Computed values

Formula	Symmetry	Method	Mean density of states in a window of roughly ±0.2 eV centred on EF [states/eV per atom]
BaBC7	Amm2	PBEsol	0.217
yttrium monophosphide	Fm-3m	PBE	0.105